Relaxed structures from a DFT study of an N vacancy near the interface of pseudomorphic Al0.5Ga0.5N on GaN(0001)

They can include metastable forms and reference structures, such as a clean host or a free molecule. Learned potentials proposed many of the starting structures, and made any amorphous part.

A periodic cell (Al80Ga240N319, charge -1), relaxed in HSE06:
639
Lattice="12.7344 11.0283 0 -12.7344 11.0283 0 0 0 25.6158" pbc="T T T"
N 0.005 1.837 0.718
N -4.774 4.59 0.681
N -1.585 4.592 0.716
N 1.59 4.59 0.672
N 4.78 4.594 0.725
N -6.365 7.347 0.686
N 0.001 7.348 0.679
N 3.188 7.35 0.723
N 6.367 7.348 0.68
N -3.178 7.35 0.726
N -11.136 10.106 0.72
N -7.954 10.105 0.689
N -4.768 10.108 0.73
N -1.59 10.106 0.683
N 1.597 10.107 0.726
N 4.776 10.104 0.681
N 7.963 10.107 0.723
N 11.142 10.109 0.674
N -9.549 12.862 0.677
N -6.36 12.866 0.729
N -3.182 12.863 0.684
N 0.005 12.864 0.729
N 3.185 12.861 0.683
N 6.373 12.863 0.725
N 9.553 12.861 0.671
N -4.774 15.62 0.682
N -1.587 15.622 0.728
N 1.593 15.617 0.685
N 4.781 15.619 0.73
N -3.179 18.38 0.725
N 0.001 18.374 0.685
N 3.19 18.374 0.734
Ga -3.183 3.668 1.324
Ga 0.007 3.674 1.339
Ga 3.179 3.669 1.325
Ga -4.776 6.426 1.333
Ga -1.583 6.43 1.341
Ga 1.589 6.425 1.327
Ga 4.783 6.433 1.344
Ga -9.544 9.19 1.343
Ga -6.367 9.184 1.336
Ga -3.175 9.19 1.347
Ga -0.002 9.184 1.332
Ga 3.191 9.189 1.345
Ga 6.366 9.184 1.331
Ga 9.56 9.192 1.341
Ga -11.135 11.946 1.337
Ga -7.961 11.943 1.331
Ga -4.767 11.948 1.348
Ga -1.594 11.942 1.335
Ga 1.6 11.947 1.347
Ga 4.774 11.94 1.332
Ga 7.97 11.947 1.34
Ga 11.142 11.942 1.325
Ga -6.36 14.706 1.346
Ga -3.186 14.7 1.334
Ga 0.007 14.705 1.349
Ga 3.181 14.698 1.335
Ga 6.376 14.703 1.346
Ga -4.777 17.457 1.331
Ga -1.584 17.463 1.347
Ga 1.589 17.455 1.335
Ga 4.785 17.46 1.35
Ga -0.002 20.215 1.324
N -3.184 3.673 3.289
N 0.003 3.676 3.298
N 3.182 3.674 3.291
N -4.776 6.431 3.295
N -1.589 6.432 3.299
N 1.591 6.43 3.291
N 4.778 6.433 3.302
N -9.548 9.19 3.303
N -6.367 9.188 3.299
N -3.18 9.19 3.304
N -0.001 9.188 3.295
N 3.186 9.19 3.302
N 6.366 9.187 3.294
N 9.554 9.19 3.3
N -11.14 11.947 3.297
N -7.96 11.946 3.295
N -4.772 11.947 3.306
N -1.593 11.945 3.297
N 1.594 11.947 3.305
N 4.774 11.944 3.295
N 7.962 11.947 3.299
N 11.142 11.945 3.29
N -6.364 14.705 3.304
N -3.185 14.702 3.297
N 0.002 14.704 3.306
N 3.182 14.701 3.297
N 6.37 14.703 3.303
N -4.777 17.459 3.295
N -1.59 17.461 3.304
N 1.591 17.458 3.298
N 4.779 17.46 3.307
N -0.001 20.216 3.291
Ga 0 1.836 3.924
Ga -4.773 4.594 3.93
Ga -1.592 4.592 3.925
Ga 1.593 4.594 3.929
Ga 4.774 4.593 3.928
Ga -3.183 7.35 3.928
Ga 3.183 7.35 3.928
Ga -6.365 7.351 3.935
Ga 0.002 7.35 3.93
Ga 6.369 7.351 3.932
Ga -11.143 10.108 3.926
Ga -7.958 10.109 3.933
Ga -4.775 10.108 3.932
Ga -1.59 10.109 3.934
Ga 1.592 10.107 3.93
Ga 4.777 10.108 3.932
Ga 7.959 10.107 3.926
Ga 11.145 10.109 3.929
Ga -9.55 12.866 3.929
Ga -6.368 12.865 3.931
Ga -3.182 12.866 3.936
Ga 0 12.865 3.932
Ga 3.185 12.865 3.934
Ga 6.368 12.864 3.928
Ga 9.553 12.865 3.928
Ga -4.774 15.623 3.934
Ga -1.593 15.622 3.932
Ga 1.593 15.623 3.936
Ga 4.775 15.621 3.931
Ga -3.184 18.379 3.929
Ga 0.001 18.381 3.932
Ga 3.183 18.379 3.93
N -0.002 1.838 5.886
N -4.777 4.596 5.889
N -1.594 4.595 5.886
N 1.591 4.596 5.888
N 4.774 4.595 5.889
N -6.369 7.353 5.894
N -3.186 7.353 5.888
N -0.001 7.353 5.889
N 3.182 7.352 5.888
N 6.366 7.352 5.892
N -11.144 10.11 5.887
N -7.961 10.11 5.892
N -4.778 10.11 5.893
N -1.593 10.11 5.893
N 1.59 10.109 5.89
N 4.774 10.109 5.891
N 7.957 10.108 5.887
N 11.141 10.109 5.888
N -9.552 12.867 5.889
N -6.369 12.867 5.892
N -3.185 12.867 5.895
N -0.002 12.867 5.892
N 3.182 12.866 5.893
N 6.365 12.866 5.888
N 9.549 12.866 5.887
N -4.777 15.624 5.894
N -1.594 15.624 5.892
N 1.59 15.624 5.894
N 4.773 15.624 5.891
N -3.186 18.38 5.89
N -0.001 18.381 5.891
N 3.181 18.381 5.891
Ga -3.185 3.677 6.519
Ga -0.002 3.676 6.52
Ga 3.182 3.676 6.523
Ga -4.777 6.434 6.523
Ga -1.594 6.434 6.521
Ga 1.591 6.433 6.522
Ga 4.773 6.432 6.524
Ga -9.553 9.191 6.525
Ga -6.37 9.192 6.527
Ga -3.186 9.191 6.525
Ga -0.001 9.191 6.524
Ga 3.182 9.19 6.524
Ga 6.366 9.19 6.524
Ga 9.549 9.19 6.522
Ga -11.145 11.947 6.522
Ga -7.961 11.948 6.526
Ga -4.778 11.948 6.527
Ga -1.593 11.948 6.527
Ga 1.59 11.947 6.525
Ga 4.774 11.947 6.524
Ga 7.957 11.946 6.521
Ga 11.141 11.947 6.52
Ga -6.37 14.704 6.527
Ga -3.185 14.706 6.527
Ga -0.002 14.705 6.527
Ga 3.182 14.705 6.526
Ga 6.365 14.704 6.523
Ga -4.777 17.462 6.526
Ga -1.593 17.462 6.526
Ga 1.59 17.463 6.526
Ga 4.772 17.462 6.526
Ga -0.001 20.219 6.523
N -3.189 3.679 8.475
N -0.004 3.679 8.48
N 3.181 3.677 8.479
N -4.78 6.437 8.48
N -1.596 6.437 8.48
N 1.589 6.436 8.479
N 4.771 6.433 8.485
N -9.555 9.193 8.485
N -6.373 9.194 8.485
N -3.189 9.194 8.484
N -0.004 9.193 8.481
N 3.18 9.191 8.484
N 6.363 9.19 8.482
N 9.546 9.19 8.482
N -11.147 11.949 8.481
N -7.963 11.949 8.484
N 1.587 11.949 8.485
N 4.771 11.948 8.481
N 7.953 11.947 8.48
N 11.138 11.948 8.477
N -4.781 11.951 8.488
N -1.596 11.95 8.484
N -6.372 14.705 8.487
N -3.187 14.707 8.485
N -0.004 14.707 8.487
N 3.179 14.706 8.483
N 6.362 14.706 8.482
N -4.779 17.462 8.484
N -1.595 17.464 8.486
N 1.588 17.465 8.485
N 4.77 17.464 8.486
N -0.003 20.22 8.479
Ga -0.006 1.839 9.115
Ga -4.78 4.599 9.113
Ga -1.599 4.598 9.111
Ga 1.591 4.598 9.113
Ga 4.769 4.595 9.123
Ga -6.371 7.356 9.117
Ga -3.19 7.355 9.117
Ga -0.003 7.354 9.114
Ga 3.179 7.352 9.119
Ga 6.364 7.353 9.118
Ga -11.148 10.111 9.12
Ga -7.965 10.113 9.123
Ga -4.782 10.112 9.121
Ga -1.595 10.112 9.117
Ga 1.587 10.11 9.119
Ga 4.773 10.111 9.116
Ga 7.954 10.109 9.117
Ga 11.14 10.11 9.113
Ga -9.555 12.869 9.117
Ga -6.375 12.867 9.125
Ga -3.187 12.87 9.12
Ga -0.005 12.868 9.121
Ga 3.181 12.869 9.117
Ga 6.361 12.867 9.116
Ga 9.546 12.869 9.108
Ga -4.779 15.625 9.12
Ga -1.597 15.626 9.123
Ga 1.589 15.627 9.119
Ga 4.77 15.626 9.119
Ga -3.188 18.381 9.121
Ga -0.003 18.385 9.12
Ga 3.178 18.385 9.124
N -0.012 1.841 11.072
N -4.783 4.602 11.068
N -1.606 4.601 11.067
N 1.593 4.601 11.067
N 4.765 4.594 11.082
N -6.373 7.359 11.072
N -3.194 7.357 11.075
N -0.003 7.357 11.069
N 3.177 7.353 11.079
N 6.363 7.353 11.075
N -11.152 10.114 11.077
N -7.967 10.117 11.081
N -4.786 10.113 11.08
N -1.595 10.114 11.073
N 1.585 10.11 11.079
N 4.773 10.112 11.073
N 7.951 10.108 11.076
N 11.14 10.109 11.067
N -9.557 12.871 11.072
N -6.38 12.867 11.085
N -3.188 12.872 11.076
N -0.008 12.869 11.08
N 3.18 12.871 11.073
N 6.356 12.868 11.075
N 9.541 12.872 11.061
N -4.78 15.626 11.077
N -1.599 15.627 11.082
N 1.588 15.63 11.075
N 4.765 15.627 11.078
N -3.191 18.38 11.081
N -0.003 18.389 11.076
N 3.174 18.387 11.084
Ga -3.195 3.679 11.709
Ga -0.007 3.688 11.691
Ga 3.173 3.673 11.726
Ga -4.786 6.437 11.716
Ga -1.598 6.44 11.702
Ga 1.584 6.434 11.717
Ga 4.771 6.434 11.711
Ga -9.562 9.2 11.721
Ga -6.378 9.194 11.721
Ga -3.189 9.197 11.707
Ga -0.008 9.192 11.717
Ga 3.181 9.193 11.708
Ga 6.36 9.19 11.719
Ga 9.548 9.194 11.708
Ga -1.6 11.95 11.719
Ga 4.767 11.948 11.717
Ga 11.126 11.946 11.703
Ga -11.15 11.953 11.708
Ga -7.975 11.952 11.731
Ga -4.782 11.953 11.711
Ga 1.588 11.951 11.708
Ga 7.952 11.95 11.702
Ga -6.373 14.708 11.713
Ga -3.191 14.708 11.722
Ga -0.003 14.71 11.71
Ga 3.175 14.707 11.719
Ga 6.362 14.709 11.704
Ga -4.782 17.462 11.722
Ga -1.593 17.469 11.713
Ga 1.583 17.466 11.723
Ga 4.77 17.468 11.709
Ga -0.005 20.225 11.727
N 0.018 3.719 13.633
N -3.227 3.665 13.671
N 3.142 3.653 13.694
N -4.815 6.423 13.681
N 1.556 6.421 13.681
N 4.799 6.448 13.665
N -1.571 6.464 13.652
N -9.539 9.223 13.676
N -6.407 9.18 13.686
N -3.161 9.217 13.659
N -0.035 9.178 13.683
N 3.21 9.21 13.661
N 6.332 9.172 13.686
N 9.576 9.21 13.66
N -8.01 11.94 13.701
N -1.628 11.935 13.685
N 4.737 11.931 13.683
N 11.085 11.928 13.658
N -11.132 11.977 13.657
N -4.753 11.972 13.664
N 1.616 11.968 13.661
N 7.975 11.965 13.653
N -6.345 14.727 13.666
N -3.218 14.694 13.688
N 0.025 14.727 13.663
N 3.146 14.691 13.684
N 6.388 14.726 13.656
N -4.81 17.446 13.688
N -1.561 17.489 13.667
N 1.554 17.45 13.687
N 4.798 17.486 13.66
N -0.029 20.215 13.693
Ga -0.033 1.86 14.237
Al -4.787 4.6 14.263
Ga -1.604 4.607 14.268
Al 1.58 4.598 14.265
Ga 4.764 4.592 14.293
Al -6.377 7.358 14.27
Ga -3.19 7.362 14.279
Al -0.008 7.355 14.266
Ga 3.181 7.354 14.284
Al 6.36 7.35 14.272
Ga -11.152 10.142 14.322
Al -7.971 10.115 14.278
Ga -4.782 10.117 14.284
Al -1.599 10.114 14.267
Ga 1.59 10.113 14.281
Al 4.77 10.11 14.268
Ga 7.957 10.113 14.282
Al 11.137 10.115 14.27
Al -9.584 12.862 14.302
Ga -6.377 12.872 14.288
Al -3.191 12.872 14.27
Ga -0.003 12.873 14.282
Al 3.176 12.869 14.268
Ga 6.361 12.871 14.278
Al 9.534 12.871 14.256
Al -4.783 15.626 14.273
Ga -1.592 15.634 14.287
Al 1.585 15.63 14.271
Ga 4.77 15.631 14.281
Ga -3.184 18.387 14.286
Al -0.002 18.396 14.282
Ga 3.177 18.391 14.287
N 9.486 12.859 16.146
N -0.055 1.907 16.154
N -4.822 4.584 16.156
N -1.593 4.639 16.217
N 1.551 4.581 16.157
N -6.406 7.339 16.163
N -0.037 7.338 16.161
N 6.329 7.328 16.167
N -3.167 7.382 16.233
N 3.21 7.368 16.239
N -7.993 10.094 16.166
N -4.751 10.134 16.239
N -1.626 10.096 16.163
N 1.62 10.127 16.238
N 4.741 10.089 16.163
N 7.985 10.126 16.238
N 11.11 10.096 16.161
N -9.633 12.832 16.216
N 3.146 12.849 16.162
N -6.348 12.885 16.24
N -3.217 12.855 16.164
N 0.027 12.888 16.239
N 6.383 12.884 16.234
N -4.813 15.606 16.167
N 1.556 15.61 16.165
N 4.797 15.642 16.235
N -1.562 15.651 16.244
N -3.155 18.401 16.242
N -0.026 18.385 16.176
N 3.207 18.402 16.234
N 4.788 4.601 16.25
N -11.121 10.186 16.294
Ga -3.206 3.678 16.799
Al -0.027 3.712 16.789
Ga 3.149 3.654 16.837
Ga -4.792 6.433 16.807
Ga 1.577 6.425 16.809
Al 4.774 6.427 16.809
Al -1.6 6.45 16.802
Al -9.545 9.202 16.83
Ga -6.381 9.19 16.817
Al -3.183 9.202 16.804
Ga -0.011 9.187 16.808
Al 3.188 9.191 16.804
Ga 6.357 9.182 16.809
Al 9.564 9.201 16.808
Ga -7.982 11.938 16.822
Ga -1.603 11.947 16.809
Ga 4.76 11.942 16.808
Al -4.774 11.957 16.806
Al 1.595 11.952 16.804
Al 7.953 11.953 16.802
Ga 11.101 11.955 16.796
Al -6.369 14.706 16.81
Ga -3.192 14.707 16.812
Al 0.005 14.714 16.806
Ga 3.17 14.702 16.809
Al 6.365 14.709 16.801
Ga -4.783 17.459 16.812
Al -1.577 17.482 16.812
Ga 1.583 17.466 16.817
Al 4.776 17.468 16.808
Al -11.269 12.037 16.893
Ga 0.005 20.247 16.857
N -0.017 3.797 18.669
N 4.806 6.429 18.703
N -1.573 6.483 18.694
N -9.416 9.097 18.693
N -3.143 9.22 18.697
N 3.223 9.205 18.698
N 9.606 9.213 18.7
N 11.064 11.936 18.743
N -4.715 11.972 18.698
N 1.628 11.964 18.698
N 7.981 11.964 18.694
N -6.326 14.726 18.703
N 0.036 14.724 18.7
N 6.402 14.711 18.695
N 4.834 17.443 18.699
N -1.533 17.505 18.704
N 3.128 3.567 18.789
N -3.231 3.665 18.757
N -4.803 6.413 18.766
N 1.57 6.41 18.766
N -6.367 9.162 18.773
N -0.025 9.172 18.766
N 6.34 9.164 18.767
N -7.914 11.91 18.767
N -1.613 11.931 18.768
N 4.741 11.923 18.766
N -3.205 14.696 18.77
N 3.151 14.679 18.769
N -4.798 17.446 18.77
N 1.568 17.434 18.773
N 0.05 20.268 18.8
Ga 0.098 1.841 19.113
Al -4.786 4.59 19.332
Ga -1.608 4.624 19.331
Al 1.572 4.567 19.325
Ga 4.763 4.558 19.338
Al -6.367 7.34 19.337
Al -0.004 7.343 19.33
Ga 3.194 7.348 19.336
Al 6.362 7.337 19.334
Ga -3.18 7.369 19.336
Al -7.946 10.083 19.339
Ga -4.756 10.119 19.338
Al -1.591 10.107 19.335
Ga 1.605 10.11 19.335
Al 4.775 10.1 19.334
Ga 7.983 10.112 19.331
Al 11.181 10.131 19.329
Ga -6.331 12.872 19.339
Al -3.174 12.869 19.337
Ga 0.014 12.873 19.337
Al 3.179 12.858 19.336
Ga 6.375 12.863 19.335
Al 9.54 12.868 19.327
Al -4.777 15.624 19.338
Ga -1.571 15.647 19.337
Al 1.587 15.619 19.339
Ga 4.791 15.609 19.338
Ga 3.215 18.343 19.347
Ga -3.16 18.395 19.337
Al 0.032 18.428 19.34
Ga -10.879 10.278 19.376
Al -9.559 12.682 19.366
N 0.069 1.838 21.205
N -4.81 4.571 21.227
N 1.563 4.572 21.22
N -6.395 7.323 21.233
N -0.031 7.328 21.225
N 6.336 7.327 21.228
N -7.98 10.074 21.239
N -1.62 10.087 21.229
N 4.745 10.084 21.228
N 11.119 10.086 21.225
N -3.209 12.846 21.231
N 3.153 12.84 21.23
N 9.52 12.846 21.222
N -4.805 15.602 21.231
N 1.562 15.596 21.233
N -0.026 18.352 21.233
N -1.564 4.611 21.294
N 4.809 4.606 21.298
N -3.15 7.369 21.3
N 3.218 7.365 21.298
N -4.734 10.126 21.302
N 1.627 10.123 21.298
N 7.995 10.122 21.294
N -9.57 12.839 21.255
N -6.324 12.88 21.304
N 0.036 12.881 21.3
N 6.402 12.876 21.298
N -1.555 15.64 21.299
N 4.812 15.626 21.302
N -3.147 18.397 21.299
N 3.229 18.372 21.313
N -11.092 10.083 21.373
Al 0.013 3.65 21.818
Al -11.13 11.924 21.847
Ga 11.169 11.95 21.813
Ga -3.189 3.665 21.858
Ga 3.175 3.66 21.855
Ga -4.779 6.421 21.864
Al -1.583 6.43 21.862
Ga 1.584 6.417 21.856
Al 4.784 6.428 21.861
Al -9.53 9.169 21.887
Ga -6.366 9.177 21.868
Al -3.171 9.191 21.868
Ga -0.005 9.178 21.862
Al 3.194 9.187 21.864
Ga 6.365 9.18 21.86
Al 9.57 9.197 21.859
Ga -7.956 11.927 21.87
Al -4.761 11.949 21.87
Ga -1.595 11.939 21.866
Al 1.602 11.946 21.867
Ga 4.771 11.936 21.864
Al 7.975 11.946 21.86
Al -6.358 14.703 21.867
Ga -3.187 14.699 21.864
Al 0.01 14.705 21.868
Ga 3.178 14.693 21.867
Al 6.379 14.698 21.867
Al 4.791 17.45 21.873
Ga -4.778 17.455 21.863
Al -1.577 17.465 21.864
Ga 1.588 17.452 21.869
Ga 0.006 20.208 21.858
N 0.039 3.685 23.733
N -3.214 3.653 23.82
N 3.154 3.654 23.822
N -4.802 6.408 23.826
N 1.561 6.409 23.819
N 4.815 6.449 23.759
N -1.551 6.45 23.759
N -9.496 9.195 23.784
N -6.389 9.164 23.83
N -3.141 9.207 23.765
N -0.029 9.167 23.823
N 3.223 9.206 23.761
N 6.337 9.167 23.821
N 9.59 9.208 23.758
N -7.983 11.92 23.831
N -1.62 11.925 23.826
N 4.746 11.923 23.825
N 11.12 11.928 23.796
N -11.104 11.965 23.758
N -4.732 11.964 23.767
N 1.631 11.963 23.763
N 8 11.962 23.758
N -6.327 14.722 23.764
N -3.213 14.682 23.826
N 0.039 14.72 23.765
N 3.154 14.679 23.828
N 6.408 14.718 23.764
N -4.804 17.44 23.824
N 1.563 17.435 23.831
N -1.552 17.477 23.763
N 4.821 17.471 23.77
N -0.035 20.19 23.831
Ga 0.011 1.835 24.373
Al -4.772 4.587 24.396
Ga -1.577 4.588 24.372
Al 1.588 4.584 24.382
Ga 4.782 4.593 24.385
Al -6.363 7.344 24.401
Ga -3.172 7.35 24.387
Al 0.001 7.345 24.393
Ga 3.192 7.348 24.384
Al 6.367 7.346 24.394
Ga -11.132 10.105 24.371
Al -7.951 10.1 24.405
Ga -4.762 10.109 24.391
Al -1.589 10.104 24.398
Ga 1.602 10.108 24.388
Al 4.776 10.102 24.395
Ga 7.97 10.108 24.383
Al 11.147 10.109 24.383
Al -9.552 12.858 24.387
Ga -6.357 12.866 24.39
Al -3.182 12.862 24.399
Ga 0.01 12.866 24.39
Al 3.185 12.859 24.399
Ga 6.38 12.863 24.387
Al 9.56 12.858 24.381
Al -4.775 15.619 24.397
Ga -1.583 15.625 24.389
Al 1.592 15.617 24.4
Ga 4.787 15.618 24.392
Ga -3.172 18.383 24.385
Al 0 18.376 24.398
Ga 3.197 18.372 24.396
